harmonic transition-state theory on RPBE//rev-vdW-DF2 predicts that the reaction NiCp(NO)* → Ni(cyclo[CCHCHCHCH])(NO)* + H* on Al/Ni-terminated NiAl(110) precovered with 4.3 C2H5 per nm² (cell cross-section 0.94 nm^2) (remark: the barrier may be too high, as the path starts above the reactants' lowest state; the layer rearranges into a higher form than its reference, and a lower one may exist; may be too fast, as any rise to the separated fragments isn't counted) has a log10 of the reactive sticking probability at 300 °C, assuming no blocking by the layer of -31.6.
r²SCAN+rVV10 on rev-vdW-DF2 geometries predicts that an ordered monolayer of the phosphonic acid C11H26NO3P (R-PO(OH)2 → RPO3H* + H*, R = 11-aminoundecyl, H* on a surface anion) on uncoated GaN(101̄0) substrate (4.06 molecules/nm², 2 per cell) (remark: this kind of calculation missed its lab check; such changes were mostly too negative; protons moved, so the layer isn't quite the equation's product) has a WF shift vs. uncoated substrate (flat-band vacuum-level step) of 0.37 eV.
G0W0@ωB97X-D3(BJ)//ωB97X-D3(BJ) gives gaseous Rh(EtCp)(cod) (name: (1,5-cyclooctadiene)(ethylcyclopentadienyl)rhodium) (remark: not checked against measurements) a binding energy of occupied level 31, counted from the highest, with levels of like energy grouped of 25.5 eV and a binding energy of occupied level 32, counted from the highest, with levels of like energy grouped of 26.7 eV.
r²SCAN+rVV10 gives O₂ on (2×2)-reconstructed GaAs(100) with one H per surface As dimer (adsorbed as the whole molecule, 0.78 per square nanometre) (remark: a bond of the surface opens) a shortest bond from adsorbate O to surface Ga of 1.91 angstrom, a shortest bond from adsorbate O to surface As of 1.91 angstrom and a maximum change in O–O bond length upon adsorption of 0.265 angstrom.
ωB97M-V/C-PCM//B3LYP-D4 gives the aqueous cleavage of the Si-Cl bond of Si(SiH3)3-Cl (a cluster model of silicon after a halogen's etch) by HF (1 further explicit water, etchant at 1 mol/L, associative path) (remark: this method missed its lab check) a Gibbs free energy of the reactant complex relative to the separated reactants at 25 °C of 32.7 kJ/mol, a ΔG(INT) vs. separated reactants (adduct, 25 °C) of 58.4 kJ/mol and a free energy of the product complex with respect to the isolated reactants at 25 °C of 39.2 kJ/mol.
PBEsol at r²SCAN's lattice predicts that a S dopant on an O site (S_O) in bixbyite In₂O₃ (charge 0, C1 symmetry, local vibrational mode: the only one, mainly a stretch of In-S, in a phonon gap) (remark: its lab check passed, but had no case like this; may lie within the host's longitudinal optical band) has a harmonic wavenumber ν̃ of 266 cm⁻¹.
PBEsol ΔSCF on r²SCAN geometries gives a complex of substitutional Pt and substitutional Zn (Pt_Si–Zn_Si) in diamond cubic Si (Fd3̄m) (charge 0, atom: Zn with 3 Si at 2.35 Å and 1 Pt at 2.48 Å, part of the defect) (remark: such values missed their lab check, which had only other elements; one k-point can split like atoms by about 0.3 eV) a ΔEB(Zn 2p) relative to Zn_Si (q = -2) of 1.10 eV.
HSE06//r²SCAN+rVV10 predicts that the reaction O(surface) + Cl2(g) → 2 Cl(surface) + 1/2 O2(g) on Cl-substituted α-quartz SiO₂(0001) (0.7 O nm⁻² removed from the clean siloxane surface, 2 Cl added per O removed) (1.44 nm^2 surface supercell) (remark: not checked against measurements; a rebuilt layer, which a real surface needn't reach) has a ΔEr averaged over coverage from 0 to this value of 0.57 eV.